Computed values

Within r2SCAN meta-GGA, BaScTe3 (C2/m) (remark: doubtful: it relaxed to a cell whose proportions differ from the given one's by over 8%) is found to have a volume of 38.5 A^3/atom.